Simulation summary

r2SCAN molecular dynamics run on Sb2Te3, recoiling Sb atom, tetradymite structure, bonded to 6 Te, 140-atom cell at 0 K, at r2SCAN+rVV10's lattice, kicked about 3° off [000-1], 49° from pointing at a bonded neighbour, on a line that passes 2.3 Å from the Sb atom 4.0 Å ahead, one trajectory after a recoil of 5.76 eV finished: number of displaced atoms remaining (interstitial, off-site or antisite) = 1, N_repl (same-species replacements) = 0.00, final PKA displacement = 2.5 angstrom